Calculated properties

Q: What does r2SCAN ΔSCF on r2SCAN+rVV10 geometries give for a surface Ru atom (bonded to 9 Ru, and to Al and C of the adsorbate; 0.1 Å above the adsorbate-free surface's top heavy atom; one of 2 alike) beside intact adsorbed AlHMe2 on pristine Ru(0001) (coverage 0.99 per nm²) (remark: its lab check passed, but had no case like this; at best metastable, as a reacted form is lower)?
A: The Ru 3d5/2 core-electron binding energy (CEBE) from EF on a scale anchored to one measured line is 279.69 eV, the EB(Ru 3d5/2) − EB(substrate Ru 3d5/2) is -0.31 eV, the Ru 3d5/2 XPS shift due to initial-state effects, measured from the substrate's own peak is -0.28 eV and the Ru 3d5/2 final-state shift vs. the substrate line is -0.03 eV.

Task: estimate the PBEsol ΔSCF on r2SCAN+rVV10 geometries result for a surface Ru atom (bonded to H, 6 Al and 4 Ru, and to P of the adsorbate; 0.1 Å above the adsorbate-free surface's top heavy atom; one of 2 alike) beside reacted PH3 (split into HP (on Ru) and 2 × H (on Ru)) on clean (110)-oriented RuAl surface (coverage 1.00 per nm²) (remark: its lab check passed, but had no case like this; its calibration, in a metal, may not carry over; other products may be lower).
Answer: Ru 3d5/2 core-electron binding energy (CEBE) from EF on a scale anchored to one measured line 279.17 eV